| Crystal | Space group | Method | Energy of formation [eV/atom] |
|---|---|---|---|
| Sc2Fe3Ru | R-3m | DFT-r2SCAN | -0.28 |
| rhombohedral MgPd₂Sc₄Zn | #166 | DFT-r2SCAN | -0.54 |
| Ba4CaZr5O15 | P4/m | DFT-r2SCAN | -3.56 |
| tetragonal AlB₂Ir₅Mn₂ | #127 | DFT-r2SCAN | -0.57 |
| monoclinic Cl₄CuFr | #15 | r²SCAN+rVV10 | -1.21 |
| cubic Au₃Bi₄Y₃ | #220 | r²SCAN+rVV10 | -0.77 |
| tetragonal Ag₂CaSi₂ | #129 | DFT-r2SCAN | -0.15 |
| Ba6Rh2PdAu | R3 | DFT-r2SCAN | -0.35 |